DFT results

HSE06 with independent particles, at long wavelengths predicts that tetragonal Ga2SnTe [I-42d] has a long-wave birefringence by independent particles on HSE06's bands of 0.054 and a long-wave refractive index by independent particles on HSE06's bands of 3.58.